First-principles data

- the reaction Ir(C2H4)* → Ir* + C2H4* on Al/Ir-terminated IrAl(110): optB88-vdW//rev-vdW-DF2 (remark: the same calculation in rev-vdW-DF2 missed its lab check; no saddle was found on the path) forward barrier on the proposed reaction coordinate, measured from the adsorbed reactant 1.11 eV
- Al3Sc (Pm-3m), L12 structure, in shear on (111) along [1-10], other stresses relaxed: RPBE (remark: not checked against measurements) shear strain (engineering) at peak stress 20 %
- the reaction Al(N(CH3)2)2(iPr-amd)* → Al(N(CH3)2)2* + iPr-amd* on Al/Co-terminated CoAl(110), iPr-amd: N,N'-diisopropylacetamidinate: rev-vdW-DF2 (remark: this method puts whole depositions too far uphill) ΔE$_{rxn}$ (species adsorbed separately) -0.55 eV
- melt-quenched amorphous InGaZnO$_{4}$ (quench rate 270 K/ps), O atom (neighbours Ga at 1.80 Å (which has 4 O), Ga at 1.86 Å (4 O), In at 2.38 Å (6 O)), defect-free, melt-quenched sample 1, broadened by 1 eV, energy scale aligned to the experimental peak of ZnO: r2SCAN with a full core hole (remark: not checked against measurements; a learned potential made the glass) O K-edge absorption cross section at the 1st of 3 peaks 1.53 Mb, absolute height of the 2nd of 3 peaks in the oxygen K-edge absorption spectrum 0.64 Mb, O K-edge XANES peak cross-section (peak 3 of 3) 0.42 Mb
- MoO(NH$_{3}$)(ad) → Mo(NH$_{2}$)(OH)(ad) step on the Mo/N termination of β-Mo$_{2}$N(001): harmonic transition-state theory on RPBE//rev-vdW-DF2 (remark: the program warned about an electronic state) 300 °C reverse rate constant, log10(k/s⁻¹) 1.5
- HfSi (Pnma), Hf on Si's site paired with one Si vacancy: DFT-PBEsol (remark: the same calculation in r2SCAN missed its lab check on diffusion in compounds) E$_{f}$,eff (300 °C, stoichiometric composition) 6.08 eV
- TS1 (SiF$_{3}$-OSiF$_{3}$ + HF, Si–O cleavage, SiO$_{2}$ cluster model, aq.), 3 further explicit waters, etchant at 1 mol/L, associative path; at this point: Si-F forms and 2 H transfers: ωB97M-V/SMD//B3LYP-D4 Wiberg bond index (WBI) for the Si-O bond to the departing group 0.71, intrinsic atomic orbital (IAO) charge on the Si center 2.12 e, IAO partial charge of the leaving oxygen atom -1.01 e, Wiberg bond order (WBO) of the forming silicon–fluorine bond 0.15
- gas-phase dissociative electron attachment e⁻ + TiMeF3 → TiF3⁻ + CH3: PBE0-D3(BJ)//ωB97X-D3(BJ) (remark: not checked against measurements) 0 K thermochemical threshold energy 1.51 eV